Computed values

HSE06 gives K5RbAu4BrCl in Imm2 (remark: doubtful: it includes the strain energy of another functional's geometry) a ΔE$_{mix}$ vs. I4/mmm Rb$_6$Au$_4$BrCl and I4/mmm K$_6$Au$_4$BrCl of 0.418 meV atom⁻¹.